HSE06 predicts that Cu<sub>2</sub>SrSiAs (space group I4mm) (in the SrPd<sub>2</sub>SiAs lattice) has a D(E) averaged from about 0.2 eV below to about 0.2 eV above E<sub>F</sub> of 0.200 states/eV per atom.

HSE06 gives Pt<sub>3</sub>YP (space group P4mm) a D(E) averaged from about 0.2 eV below to about 0.2 eV above E<sub>F</sub> of 0.329 states/eV per atom, a shear modulus (VRH average) of 78.69 GPa, a VRH-averaged elastic modulus E of 206.6 GPa, an elastic stiffness coefficient c<sub>11</sub> of 260.4 GPa, an elastic stiffness coefficient c<sub>12</sub> of 145.2 GPa and an elastic stiffness coefficient c<sub>13</sub> of 129.0 GPa.

r²SCAN predicts that Ni<sub>4</sub>CoMn (space group Pmm2) has a D(E) averaged from about 0.2 eV below to about 0.2 eV above E<sub>F</sub> of 0.808 states/eV per atom, a spin polarization near the Fermi level of -62.34 % and a maximum local spin moment of 3.651 Bohr magnetons.

r2SCAN+SOC predicts that Ru<sub>2</sub>TaGe (space group Fm-3m) has a D(E) averaged from about 0.2 eV below to about 0.2 eV above E<sub>F</sub> of 1.301 states/eV per atom and a mean carrier speed at the Fermi energy of 1.811 10⁵ m/s.

MVS gives Ti<sub>2</sub>SiN (space group R3m) a D(E) averaged from about 0.2 eV below to about 0.2 eV above E<sub>F</sub> of 0.287 states/eV per atom and a mean carrier speed at the Fermi energy of 5.834 10⁵ m/s.

HSE06 predicts that CaZnGa2Al (space group I-4m2) (+3% biaxial strain in the (001) plane, other dimensions held) has a D(E) averaged from about 0.2 eV below to about 0.2 eV above E<sub>F</sub> of 0.195 states/eV per atom, a total energy per atom referenced to zero strain of 15.78 meV/atom and a mean in-plane stress (negative in compression) of 3.930 GPa.

r²SCAN gives WGeSi (space group P-62m) (in the RuGeSi lattice) (remark: doubtful) a D(E) averaged from about 0.2 eV below to about 0.2 eV above E<sub>F</sub> of 0.498 states/eV per atom.

LDA gives OsV<sub>5</sub> (space group Cmmm) a D(E) averaged from about 0.2 eV below to about 0.2 eV above E<sub>F</sub> of 0.985 states/eV per atom.